Simulation summary

Within a tunnelling model on HSE06+SOC, a-Ti0.50Si0.50/Si interface model 10 with B_Si in plane 3 (site 2, 4 Si in the first shell) is found to have a log₁₀ of contact resistivity ρ_c in Ω-cm² of -9.05.